Calculated properties

MACE-MPA-0 (machine-learned potential) gives Fe3Co4Ni2Si3 [P-3m1] ((0001)-plane biaxial strain: +1%) a ΔE vs. the undeformed cell of 2.966 meV/atom and an average in-plane stress (σxx + σyy)/2 (tensile > 0) of 4.184 GPa.

vdW-DF predicts that TiVC2 [R-3m] (+2% biaxial strain parallel to (11-20), zero out-of-plane strain) has a computed band gap of 0.00 eV.

PBEsol gives NiTa2 [Fm-3m] a density of states within about 0.2 eV of the Fermi energy of 1.207 states/eV per atom and an average band velocity magnitude at EF of 3.183 10⁵ m/s.

PBEsol gives Sr2ZrTiO6 [I4/m] (-2.25% uniaxial strain along [110], other dimensions held) (remark: doubtful) an electron effective mass m* of 0.79 m_0.

GFN1-xTB (tight binding) predicts that Ge4Si5C5 [Cm] (remark: doubtful: it relaxed to a cell whose proportions differ from the given one's by over 8%) has a cell volume per atom of 14.7 Å³/atom.

PBE gives PtNiSi [P3m1] a cell volume per atom of 13.7 Å³/atom.

HSE06 gives InBN2 [P3m1] a computed Eg^dir of 0.869 eV.

PBE predicts that NiFe [R-3m] (+1% biaxial strain in the (0001) plane) has a density of states within about 0.2 eV of the Fermi energy of 0.893 states/eV per atom, an average band velocity magnitude at EF of 3.453 10⁵ m/s, a spin polarisation near the Fermi level of -54.56 % and a maximum site-projected spin moment of 2.482 Bohr magnetons. Experiment gives unstrained Fe0.5Ni0.5 (alloy, Fm-3m) an ordered moment of 2.6 μB (for Fe, neutron diffraction and magnetometry).